Simulation summary

| formula | system | functional | remark | result |
|---|---|---|---|---|
| Mo(CO)6 adsorbed on the Mo-precovered (19.4 nm⁻²), Si-terminated (112) surface of tetragonal MoSi2 | 1.65 nm² cell | rev-vdW-DF2 | this method missed its lab check on clean surfaces; an adsorbed state may be short-lived | E$_{ad}$ (negative = bound) -5.27 eV |
| AlEt3 adsorbed on hydroxylated hexagonal La2O3(0001), with 10.0 OH per nm² | coverage 0.83 per nm², intact | HSE06-D3//r2SCAN+rVV10 | not checked against measurements; one of several forms of this termination; counts from the monomer, though the vapour can be largely dimers; the surface is metastable, as it has a lower form | energy of adsorption, negative when adsorption is favorable -2.67 eV |
| Mo(N(CH3)2)4 adsorbed on Mo(110) precovered with 4.6 NH per nm² | 1.75 nm² cell | RPBE//rev-vdW-DF2 | the same calculation in rev-vdW-DF2 missed its lab check on clean surfaces | E$_{ad}$ (negative = bound) 0.49 eV |
| CoCp(CO)2 adsorbed on amorphous Al2O3 with 7.2 OH per nm² | molecular adsorption, coverage 0.90 nm⁻² | r2SCAN+rVV10 | not checked against measurements; one small patch, and a learned potential made the glass; the surface is metastable, as it has a lower form | energy of adsorption, negative when adsorption is favorable -0.91 eV |